## S segregated to the Σ3 (112)[11̄0] coherent twin STGB in body-centred cubic Mo, GB solute coverage = 1.37 atoms nm⁻²
r2SCAN results
remark: this method missed its lab check
segregation energy at the most stable site, relative to the most stable site in bulk Mo (negative = bound): -0.66 eV